Computed values

orthorhombic TaWN<sub>2</sub> (No. 44), (100) surface, 4.4 Å film / PET-OMat-S (machine-learned potential) / γ<sub>surf</sub>: 2.3 J m⁻²
Ba2AlSb (Amm2), (010) surface, 10.5 Å film / PBE+D3(BJ) (remark: doubtful: it includes the strain energy of another functional's geometry) / γ<sub>surf</sub>: 0.8 J m⁻²
orthorhombic Ta<sub>2</sub>AsP (No. 44), (010) surface, 6.8 Å film / DFT (r2SCAN) (remark: doubtful: it includes the strain energy of another functional's geometry) / γ<sub>surf</sub>: 2.6 J m⁻²
orthorhombic PtNiAl<sub>2</sub> (No. 31), (100) surface, 8.3 Å film / DFT (PBE) / γ<sub>surf</sub>: 1.6 J m⁻²
RhCo (R-3m), (11-20) surface, 5.2 Å film / DFT (PBEsol) / γ<sub>surf</sub>: 2.6 J m⁻²
trigonal GaAl<sub>2</sub>P<sub>3</sub> (No. 156), (11-20) surface, 5.8 Å film / MS2 (remark: doubtful: it includes the strain energy of another functional's geometry) / γ<sub>surf</sub>: 1.1 J m⁻²
trigonal ScYAlN<sub>3</sub> (No. 156), (11-20) surface, 7.9 Å film / DFT (PBE) (remark: doubtful: it includes the strain energy of another functional's geometry) / γ<sub>surf</sub>: 2.0 J m⁻²
InScZnO4 (R3m), (11-20) surface, 3.4 Å film / DFT (PBE) (remark: doubtful: it includes the strain energy of another functional's geometry) / γ<sub>surf</sub>: 0.9 J m⁻²
tetragonal Zn<sub>5</sub>SeTe<sub>4</sub> (No. 82), (100) surface, 18.9 Å film / DFT (PBE) (remark: doubtful: it includes the strain energy of another functional's geometry) / γ<sub>surf</sub>: 0.5 J m⁻²
orthorhombic Al<sub>3</sub>As<sub>2</sub>Sb (No. 44), (100) surface, 4.1 Å film / DFT (PBE) (remark: doubtful: it includes the strain energy of another functional's geometry) / γ<sub>surf</sub>: 0.5 J m⁻²
periclase (MgO), (001) surface, 12.8 Å film / LDA (VWN) (remark: doubtful: it includes the strain energy of another functional's geometry) / γ<sub>surf</sub>: 1.2 J m⁻²; vs observed: surface energy 1.2 J/m² (rock-salt, (001) face)
MnP-type PtSi, (001) surface, 6.0 Å film / PET-OMat-S (machine-learned potential) / γ<sub>surf</sub>: 1.2 J m⁻²
monoclinic TiMoGe<sub>2</sub>Si<sub>2</sub> (No. 5), (100) surface, 8.4 Å film / DFT (PBEsol) / γ<sub>surf</sub>: 1.8 J m⁻²
Nb2CP (P63/mmc), (11-20) surface, 8.2 Å film / DFT (LDA) (remark: doubtful: it includes the strain energy of another functional's geometry) / γ<sub>surf</sub>: 2.9 J m⁻²
orthorhombic HfTiO<sub>4</sub> (No. 51), (100) surface, 3.9 Å film / DFT (r2SCAN) / γ<sub>surf</sub>: 0.9 J m⁻²
B2NP (P3m1), (11-20) surface, 5.8 Å film / PET-OMat-S (machine-learned potential) / γ<sub>surf</sub>: -0.5 J m⁻²
monoclinic AgBiO<sub>2</sub> (No. 12), (010) surface, 8.8 Å film / PET-OMat-S (machine-learned potential) / γ<sub>surf</sub>: 0.3 J m⁻²
orthorhombic RuNiSi<sub>2</sub> (No. 31), (010) surface, 5.5 Å film / LAK (remark: doubtful: it includes the strain energy of another functional's geometry) / γ<sub>surf</sub>: 2.6 J m⁻²
orthorhombic YSc<sub>5</sub>N<sub>6</sub> (No. 65), (010) surface, 6.8 Å film / DFT (PBEsol) / γ<sub>surf</sub>: 1.5 J m⁻²
WMo2 (Cmcm), (001) surface, 6.7 Å film / EAM (force field) / γ<sub>surf</sub>: 2.3 J m⁻²
monoclinic In<sub>3</sub>Ga<sub>2</sub>Sb<sub>5</sub> (No. 5), (100) surface, 5.0 Å film / DFT (PBE) (remark: doubtful: it includes the strain energy of another functional's geometry) / γ<sub>surf</sub>: 0.5 J m⁻²
cubic SnS<sub>2</sub> (No. 227), (001) surface, 10.6 Å film / PET-MAD-S 1.6 (machine-learned potential) / γ<sub>surf</sub>: 0.4 J m⁻²
rhombohedral Zr<sub>2</sub>Ta<sub>3</sub> (No. 166), (0001) surface, 4.9 Å film / EAM (force field) / γ<sub>surf</sub>: 1.9 J m⁻²
TiMoSi4 (F222), (110) surface, 6.1 Å film / MACE-MPA-0 (machine-learned potential) / γ<sub>surf</sub>: 2.3 J m⁻²
orthorhombic PtSn<sub>4</sub> (No. 68), (110) surface, 11.2 Å film / DFT (PBE) (remark: doubtful: it includes the strain energy of another functional's geometry) / γ<sub>surf</sub>: 0.6 J m⁻²
D022 TiAl<sub>3</sub>, (100) surface, 5.7 Å film / DFT (PBE) (remark: doubtful: it includes the strain energy of another functional's geometry) / γ<sub>surf</sub>: 1.8 J m⁻²
orthorhombic In<sub>2</sub>Ga<sub>3</sub>P<sub>2</sub>As<sub>3</sub> (No. 44), (010) surface, 6.1 Å film / PET-OMat-S (machine-learned potential) / γ<sub>surf</sub>: 0.6 J m⁻²
CsCl-type AuMg, (110) surface, 18.4 Å film / PBE+D3 (remark: doubtful: it includes the strain energy of another functional's geometry) / γ<sub>surf</sub>: 1.5 J m⁻²
Zr3CN2 (P-3m1), (10-10) surface, 8.5 Å film / DFT (PBE) / γ<sub>surf</sub>: 2.6 J m⁻²
orthorhombic HfZrO<sub>4</sub> (No. 59), (100) surface, 8.9 Å film / r2SCAN+D3(BJ) / γ<sub>surf</sub>: 1.9 J m⁻²
MnFeB8 (P2/m), (110) surface, 7.5 Å film / MACE-MPA-0 (machine-learned potential) / γ<sub>surf</sub>: 2.0 J m⁻²
BaAg2SnS4 (I222), (010) surface, 7.1 Å film / r2SCAN+rVV10 (remark: doubtful: it includes the strain energy of another functional's geometry) / γ<sub>surf</sub>: 0.4 J m⁻²